DFT results

- Hf3ZrSn2 (P-4m2): WC density of states within about 0.2 eV of the Fermi level 0.715 states/eV per atom
- PdGa (Pm-3m): TM density of states within about 0.2 eV of the Fermi level 0.345 states/eV per atom, mean Fermi velocity 8.603 10⁵ m/s